Computed values

DFT (r2SCAN) gives Sc$_{4}$ZrNi$_{5}$ in P4/mmm a R at λ = 450 nm of 38 %, a R at λ = 550 nm of 38 %, a R at λ = 633 nm of 38 % and a R at λ = 650 nm of 39 %.